Computed values

At the r2SCAN on r2SCAN+rVV10 geometries level, a C atom (bonded to H and 2 C, and to Co of the surface; C-C 1.42 to 1.44 Å, C-surface Co 2.04 Å; one of 3 alike) of intact adsorbed aniline on clean Co(0001) (1.19 nm⁻² coverage) shows a Bader charge of C (ground state) of -0.08 e, a Bader charge of C (with the core hole, counting its charge) of -1.26 e, an adsorbate's gain of Bader electrons with the core hole (which overstates the charge transfer) of 0.86 and a range of the initial-state C 1s shifts over the like atoms (highest less lowest) of 0.09 eV.

At the r2SCAN on r2SCAN+rVV10 geometries level, a C atom (bonded to 3 H and C; one of 2 alike) of intact adsorbed acetone on hydroxylated monoclinic HfO₂ (1̄11) facet with 2.3 terminal OH and 2.3 μ-OH groups per nm² (0.76 nm⁻² coverage) (remark: a bond of the surface opens) shows a Bader charge of C (ground state) of 0.04 e, a Bader charge of C (with the core hole, counting its charge) of -1.11 e, an adsorbate's gain of Bader electrons with the core hole (which overstates the charge transfer) of 0.17 and a range of the initial-state C 1s shifts over the like atoms (highest less lowest) of 0.21 eV.

At the r2SCAN level, a carbon dopant on a silicon site complexed with an interstitial potassium atom in α-quartz silicon(IV) oxide (charge +1, atom: C with 4 O at 1.36 to 1.43 Å and 1 K at 2.95 Å, part of the defect) shows a Bader charge of C (ground state) of 2.31 e.

According to r2SCAN on r2SCAN+rVV10 geometries, a C atom (bonded to H, 2 C and Ru; one of 5 alike) of intact adsorbed Ru(EtCp)2 on clean Ru(0001) (0.99 nm⁻² coverage) (remark: at best metastable, as a reacted form is lower) has a Bader charge of C (ground state) of -0.08 e and a range of the initial-state C 1s shifts over the like atoms (highest less lowest) of 0.19 eV.